Relaxed structures from a DFT study of the reaction H2Se(g) → SeH* + H* (dissociative adsorption) at neighbouring atoms of two dimers in one row (bare Si and bare Si) on otherwise H-covered Si(001)-2×1

They can include metastable forms and reference structures, such as a clean host or a free molecule. Learned potentials proposed many of the starting structures, and made any amorphous part.

A slab (H48SeSi112), relaxed in r2SCAN+rVV10 with the first 64 atoms held:
161
Lattice="15.3748 0 0 0 15.3748 0 0 0 25" pbc="T T F"
H 1.922 0.789 6
H 5.766 0.789 6
H 9.609 0.789 6
H 13.453 0.789 6
H 1.922 3.055 6
H 5.766 3.055 6
H 9.609 3.055 6
H 13.453 3.055 6
H 1.922 4.633 6
H 5.766 4.633 6
H 9.609 4.633 6
H 13.453 4.633 6
H 1.922 6.899 6
H 5.766 6.899 6
H 9.609 6.899 6
H 13.453 6.899 6
H 1.922 8.476 6
H 5.766 8.476 6
H 9.609 8.476 6
H 13.453 8.476 6
H 1.922 10.742 6
H 5.766 10.742 6
H 9.609 10.742 6
H 13.453 10.742 6
H 1.922 12.32 6
H 5.766 12.32 6
H 9.609 12.32 6
H 13.453 12.32 6
H 1.922 14.586 6
H 5.766 14.586 6
H 9.609 14.586 6
H 13.453 14.586 6
Si 1.922 1.922 6.968
Si 5.766 1.922 6.968
Si 9.609 1.922 6.968
Si 13.453 1.922 6.968
Si 1.922 5.766 6.968
Si 5.766 5.766 6.968
Si 9.609 5.766 6.968
Si 13.453 5.766 6.968
Si 1.922 9.609 6.968
Si 5.766 9.609 6.968
Si 9.609 9.609 6.968
Si 13.453 9.609 6.968
Si 1.922 13.453 6.968
Si 5.766 13.453 6.968
Si 9.609 13.453 6.968
Si 13.453 13.453 6.968
Si 0 1.922 8.327
Si 3.844 1.922 8.327
Si 7.687 1.922 8.327
Si 11.531 1.922 8.327
Si 0 5.766 8.327
Si 3.844 5.766 8.327
Si 7.687 5.766 8.327
Si 11.531 5.766 8.327
Si 0 9.609 8.327
Si 3.844 9.609 8.327
Si 7.687 9.609 8.327
Si 11.531 9.609 8.327
Si 0 13.453 8.327
Si 3.844 13.453 8.327
Si 7.687 13.453 8.327
Si 11.531 13.453 8.327
Si 7.656 0 9.688
Si 11.558 -0.001 9.69
Si 15.338 -0.001 9.687
Si 3.87 3.842 9.68
Si 7.652 3.844 9.681
Si 11.562 3.845 9.686
Si 15.339 3.844 9.684
Si 3.877 7.688 9.683
Si 7.657 7.686 9.68
Si 11.572 7.684 9.679
Si 15.342 7.688 9.684
Si 3.876 11.533 9.681
Si 7.655 11.532 9.683
Si 11.569 11.534 9.681
Si 15.341 11.532 9.685
Si 3.882 15.373 9.69
Si 9.616 7.691 10.946
Si 9.616 11.55 10.949
Si 1.918 3.841 10.959
Si 9.604 3.836 10.96
Si 1.923 7.69 10.958
Si 1.923 11.534 10.957
Si 1.921 15.371 10.958
Si 9.604 15.364 10.971
Si 5.76 3.831 11.116
Si 13.451 3.84 11.129
Si 5.769 7.696 11.12
Si 13.454 7.693 11.129
Si 5.761 11.546 11.119
Si 13.454 11.536 11.128
Si 5.773 15.361 11.138
Si 13.448 15.367 11.132
Si 9.631 9.619 12.244
Si 1.919 1.919 12.275
Si 9.604 1.918 12.28
Si 1.917 5.766 12.271
Si 9.617 5.771 12.266
Si 1.926 9.612 12.273
Si 9.585 13.446 12.3
Si 1.922 13.452 12.279
Si 5.764 1.917 12.527
Si 13.448 1.918 12.531
Si 5.743 5.761 12.499
Si 13.458 5.768 12.525
Si 5.778 9.623 12.511
Si 13.452 9.616 12.531
Si 13.432 13.448 12.543
Si 5.798 13.444 12.556
Si 7.766 5.724 13.738
Si 7.82 9.784 13.716
Si 0.106 1.917 13.769
Si 3.733 1.916 13.766
Si 7.791 1.897 13.774
Si 11.416 1.907 13.774
Si 0.111 5.766 13.774
Si 3.73 5.759 13.763
Si 11.426 5.758 13.768
Si 0.113 9.615 13.768
Si 3.748 9.622 13.759
Si 11.417 9.663 13.767
Si 7.812 13.341 13.837
Si 11.397 13.424 13.787
Si 0.103 13.451 13.767
Si 3.744 13.451 13.763
Si 8.442 7.755 14.692
Si 10.831 7.711 14.943
Si 0.716 3.84 14.988
Si 3.124 3.838 14.985
Si 8.41 3.828 14.987
Si 10.817 3.837 14.988
Si 0.723 7.693 14.987
Si 3.135 7.694 14.968
Si 0.721 11.534 14.99
Si 3.129 11.536 14.988
Si 10.696 11.529 15.021
Si 8.385 15.332 14.985
Si 0.718 15.37 14.988
Si 3.126 15.368 14.987
Si 10.796 15.359 14.989
Si 8.265 11.496 15.308
H 11.389 11.509 16.348
H 0.184 -0.001 16.383
H 3.661 0.001 16.381
H 7.87 0.01 16.387
H 11.334 0.004 16.383
H 0.187 3.844 16.385
H 3.663 3.848 16.379
H 7.866 3.871 16.382
H 11.338 3.854 16.388
H 0.205 7.691 16.388
H 3.686 7.689 16.364
H 11.201 7.702 16.392
H 0.187 11.527 16.385
H 3.668 11.525 16.381
H 6.166 8.329 16.59
Se 7.555 8.091 17.021
H 7.268 6.657 17.258

A slab (H48SeSi112), relaxed in r2SCAN+rVV10 with the first 64 atoms held:
161
Lattice="15.3748 0 0 0 15.3748 0 0 0 25" pbc="T T F"
H 1.922 0.789 6
H 5.766 0.789 6
H 9.609 0.789 6
H 13.453 0.789 6
H 1.922 3.055 6
H 5.766 3.055 6
H 9.609 3.055 6
H 13.453 3.055 6
H 1.922 4.633 6
H 5.766 4.633 6
H 9.609 4.633 6
H 13.453 4.633 6
H 1.922 6.899 6
H 5.766 6.899 6
H 9.609 6.899 6
H 13.453 6.899 6
H 1.922 8.476 6
H 5.766 8.476 6
H 9.609 8.476 6
H 13.453 8.476 6
H 1.922 10.742 6
H 5.766 10.742 6
H 9.609 10.742 6
H 13.453 10.742 6
H 1.922 12.32 6
H 5.766 12.32 6
H 9.609 12.32 6
H 13.453 12.32 6
H 1.922 14.586 6
H 5.766 14.586 6
H 9.609 14.586 6
H 13.453 14.586 6
Si 1.922 1.922 6.968
Si 5.766 1.922 6.968
Si 9.609 1.922 6.968
Si 13.453 1.922 6.968
Si 1.922 5.766 6.968
Si 5.766 5.766 6.968
Si 9.609 5.766 6.968
Si 13.453 5.766 6.968
Si 1.922 9.609 6.968
Si 5.766 9.609 6.968
Si 9.609 9.609 6.968
Si 13.453 9.609 6.968
Si 1.922 13.453 6.968
Si 5.766 13.453 6.968
Si 9.609 13.453 6.968
Si 13.453 13.453 6.968
Si 0 1.922 8.327
Si 3.844 1.922 8.327
Si 7.687 1.922 8.327
Si 11.531 1.922 8.327
Si 0 5.766 8.327
Si 3.844 5.766 8.327
Si 7.687 5.766 8.327
Si 11.531 5.766 8.327
Si 0 9.609 8.327
Si 3.844 9.609 8.327
Si 7.687 9.609 8.327
Si 11.531 9.609 8.327
Si 0 13.453 8.327
Si 3.844 13.453 8.327
Si 7.687 13.453 8.327
Si 11.531 13.453 8.327
Si 3.876 0 9.684
Si 7.654 0 9.684
Si 11.564 0 9.684
Si 15.342 0 9.684
Si 3.876 3.843 9.683
Si 7.654 3.844 9.684
Si 11.565 3.843 9.683
Si 15.343 3.844 9.685
Si 3.876 7.687 9.684
Si 7.654 7.687 9.684
Si 11.566 7.687 9.683
Si 15.343 7.687 9.685
Si 3.875 11.532 9.683
Si 7.654 11.531 9.684
Si 11.564 11.531 9.684
Si 15.342 11.531 9.684
Si 1.922 0 10.959
Si 9.609 0 10.959
Si 1.922 3.845 10.959
Si 9.611 3.842 10.956
Si 1.922 7.687 10.96
Si 9.611 7.687 10.955
Si 1.921 11.531 10.959
Si 9.61 11.531 10.957
Si 5.765 0 11.126
Si 13.453 0 11.127
Si 5.764 3.843 11.125
Si 13.454 3.844 11.126
Si 5.764 7.688 11.124
Si 13.454 7.687 11.127
Si 5.763 11.532 11.124
Si 13.453 11.531 11.126
Si 1.922 1.922 12.274
Si 9.609 1.922 12.275
Si 1.925 5.766 12.277
Si 9.617 5.765 12.27
Si 1.923 9.609 12.276
Si 9.613 9.607 12.272
Si 1.921 13.453 12.274
Si 9.609 13.452 12.274
Si 5.764 1.922 12.528
Si 13.453 1.922 12.528
Si 5.76 5.766 12.525
Si 13.455 5.765 12.529
Si 5.758 9.611 12.523
Si 13.454 9.609 12.528
Si 5.763 13.453 12.527
Si 13.453 13.453 12.528
Si 0.11 1.922 13.768
Si 3.734 1.923 13.768
Si 7.796 1.924 13.767
Si 11.421 1.923 13.769
Si 0.111 5.766 13.769
Si 3.736 5.768 13.774
Si 7.797 5.759 13.751
Si 11.425 5.766 13.771
Si 0.11 9.609 13.768
Si 3.733 9.608 13.772
Si 7.79 9.614 13.753
Si 11.424 9.607 13.769
Si 0.109 13.453 13.768
Si 3.733 13.453 13.768
Si 7.794 13.454 13.767
Si 11.421 13.453 13.768
Si 0.717 0 14.987
Si 3.126 0 14.987
Si 8.404 0.001 14.987
Si 10.812 0 14.988
Si 0.719 3.844 14.988
Si 3.127 3.844 14.99
Si 8.406 3.846 14.988
Si 10.814 3.845 14.99
Si 0.718 7.688 14.988
Si 3.127 7.689 14.996
Si 8.393 7.687 14.96
Si 10.808 7.687 14.988
Si 0.717 11.531 14.988
Si 3.126 11.531 14.989
Si 8.406 11.529 14.981
Si 10.813 11.529 14.986
H 0.182 0 16.381
H 3.661 0 16.381
H 7.868 0 16.381
H 11.347 0 16.382
H 0.182 3.843 16.382
H 3.663 3.842 16.383
H 7.864 3.849 16.379
H 11.348 3.844 16.384
H 0.179 7.688 16.38
H 3.655 7.69 16.391
H 11.314 7.688 16.392
H 0.181 11.531 16.381
H 3.661 11.534 16.383
H 7.868 11.522 16.375
H 11.342 11.53 16.382
Se 7.413 7.506 17.033
H 7.805 8.858 17.451
